DFT results

Within r2SCAN+rVV10, tetragonal P42/nmc ZrO2 co-doped with Al on 12.5% of cation sites and F on 6.25% of anion sites (stress-free, one quasi-random Zr28Al4O60F4 cell) is found to have an effective coordination number around F of 2.0 and an average first-shell bond length of F of 2.040 Å.